Calculations on ZrPtSe3Te (P3m1) with HSE06+D3(BJ) yield a formation energy of -0.98 eV per atom.
Calculations on trigonal Ti4SnS5Se5 (P3m1, trigonal) with rVV10 yield a formation energy of -1.06 eV per atom.
With SCAN, we obtain for tetragonal SiSe2 (P4_12_12, tetragonal) (remark: doubtful: it includes the strain energy of another functional's geometry) a formation energy of -0.10 eV per atom. In the lab, SiSe2 (phase not stated) shows a formation enthalpy of -177.6 kJ/mol (single crystal, 298.15 K, fluorine combustion calorimetry).
With MACE-MPA-0 (machine-learned potential), we obtain for monoclinic InTaO4 (C2/m, monoclinic) a formation energy of -2.49 eV per atom.